Simulation summary

Ta3Ni (space group Pm-3n) (on the lattice of V3Ni) was studied in DFT-r2SCAN, where its average nearest-neighbor distance equals 2.386 Å and its mean distance d<sub>avg</sub> of the 14 nearest atoms from the Ta site equals 2.694 Å.